monoclinic gallium(III) sulfide, +1.2% (001) biaxial strain | HSE06 | computed band gap: 2.97 eV; vs experimental value: unstrained Ga2S3 (Cc): band gap = 3.2 eV
Ag3Al5 in Cm, +2% biaxial strain in the (001) plane | LDA | computed band gap: 0.00 eV
HfSnMo2O10 in P-1, #2 | BEEF-vdW | computed band gap: 2.80 eV
Cd2Al in Immm, #71 | HSE06 | computed band gap: 0.00 eV
C2N2Se3 in Pnma, #62, at 3 GPa | DD-r2SCANH | computed band gap: 3.35 eV
HfFeRhIn in F-43m, #216 | HSE06 (remark: doubtful) | computed band gap: 0.58 eV
gold(III) chloride in P21/c, #14, +1.5% (001) biaxial strain | GW (G0W0 from r2SCAN) | computed band gap: 3.19 eV
Nb4TiC3 in P63/mmc, #194, at 4 GPa | GAM | computed band gap: 0.00 eV
YSc3Sb3Te in Imma | vdW-DF-cx | computed band gap: 0.00 eV
Au8Mg3 in C2/m | r2SCAN+SOC | computed band gap: 0.00 eV
MnPt2Sn in Fm-3m, #225 | MS2 | computed band gap: 0.00 eV
IrTi4Al5 in P4/mmm, #123 | HSEsol | computed band gap: 0.00 eV
CoCu4In in F-43m, #216 | PBEsol+DMFT | computed band gap: 0.00 eV
Ru4PdGa5 in P4/mmm | r2SCAN+SOC | computed band gap: 0.00 eV
HgZnSeTe in Pmm2, on the lattice of CdZnSeTe | WC | computed band gap: 0.00 eV
PtAgO2 in P2/m | r2SCANh | computed band gap: 1.40 eV
CuGe2P3 in Cc | revM11 | computed band gap: 4.70 eV; vs experimental value: CuGe2P3 (phase not stated): band gap = 0.9 eV (298 K)
Ta2Nb2GeP7 in P1, #1 | HSE06 | computed band gap: 0.00 eV
Ta3Pb in I-42m, #121, -1.5% (110) biaxial strain | HSE06 | computed band gap: 0.00 eV; vs experimental value: unstrained Ta3Pb (Pm-3n): band gap = 0 eV (a metal, no gap)
C20H20S2 in P-1, at 1 GPa | evGW0@r2SCAN | computed band gap: 4.57 eV
Al4BAs5 in I-4m2 | GGA-PBEsol | computed band gap: 0.80 eV
CdCuZn2Se4 in I-42m, #121 | AM05 | computed band gap: 0.00 eV
AgIn2BiSe2 in I-4m2, #119 | r2SCAN+SOC | computed band gap: 0.00 eV
Au2AlInS4 in P2221, #17, at the lattice parameters of Au2ScInS4 | r²SCAN | computed band gap: 0.93 eV
Cu2CdGeSe2Te2 in C2, -1.6% biaxial strain in the (010) plane | HSE06 | computed band gap: 0.82 eV
Ag4SiGeS6 in P1, #1 | HSE06 | computed band gap: 2.00 eV
C4H9NO2Se in P-1, #2, uniaxially strained by -0.5% along [010] | rVV10 | computed band gap: 3.57 eV
Ag2MnSiS4 in I-42m, #121, magnetic configuration: parallel | HSE06 | computed band gap: 2.43 eV
zinc blende ZnSe in F-43m, #216 | mTASK | computed band gap: 2.97 eV; vs experimental value: band gap = 2.7 eV (zincblende, 298 K)
In2Al2PAs3 in Cmm2, #35, -3% (001) biaxial strain | HSE03 | computed band gap: 1.52 eV
CrAs3Se6S2 in C2/m, #12 | PBEsol+DMFT | computed band gap: 0.00 eV
Mn4GaSn in Cmmm, #65 | MGGAC | computed band gap: 0.00 eV